DFT results

At the SevenNet-l3i5 (machine-learned potential) level, a (100)-oriented Ni5Pt surface in Cmmm (7.2 Å thin film) shows an E_surf of 2.23 J m⁻². According to PBEsol, a (10-10)-oriented Cd3Se2Te surface in P6_3mc (3.8 Å thin film) has an E_surf of 0.24 J m⁻². At the PBEsol level, a (11-20)-oriented ordered CuGa0.5Al0.5O2 surface in P-3m1 (4.4 Å thin film) shows an E_surf of 1.33 J m⁻². According to PBEsol, a (11-20)-oriented AlInCO surface in P3m1 (5.1 Å thin film) has an E_surf of 1.28 J m⁻². According to MACE-MPA-0 (machine-learned potential), the (001) surface of TiNbO4 in P21/c (10.2 Å film) has an E_surf of 0.70 J m⁻². According to LDA, a (11-20)-oriented ordered AlP0.5As0.5 surface in R3m (15.8 Å thin film) (remark: doubtful: it includes the strain energy of another functional's geometry) has an E_surf of 0.97 J m⁻². At the PET-MAD-S 1.6 (machine-learned potential) level, the (11-20) surface of MoRu in P-6m2 (6.9 Å film) shows an E_surf of 2.90 J m⁻². At the PBEsol level, the (110) surface of FeNiB in Fmmm (3.6 Å film) shows an E_surf of 2.72 J m⁻². According to PBEsol, a (110)-oriented KCsS surface in F-43m (8.2 Å thin film) has an E_surf of 0.22 J m⁻². According to SevenNet-0 (machine-learned potential), the (010) surface of Ge2N2O in Cmc21 (5.8 Å film) has an E_surf of 1.47 J m⁻². According to r2SCAN, the (11-20) surface of LaAgO2 in P63/mmc (7.7 Å film) (remark: doubtful: it includes the strain energy of another functional's geometry) has an E_surf of 0.75 J m⁻². At the PBE level, the (100) surface of PbCdTe2 in Pmn21 (9.1 Å film) shows an E_surf of 0.15 J m⁻². At the PBEsol level, a (110)-oriented CuAl surface in P4/mmm (7.9 Å thin film) shows an E_surf of 1.28 J m⁻². When the (110) surface of GaAs (F-43m) is measured, the surface energy is 0.73 J/m² (single crystal, (110) face, indentation bend fracture). At the Tersoff (force field) level, a (110)-oriented zinc blende GaAs surface (14.3 Å thin film) shows an E_surf of 0.92 J m⁻². At the PBE level, the (010) surface of Cd3Zn2S2Se3 in Cm (4.2 Å film) shows an E_surf of 0.23 J m⁻². According to PBE, a (11-20)-oriented EuGdO2 surface in R3m (5.7 Å thin film) has an E_surf of 0.54 J m⁻².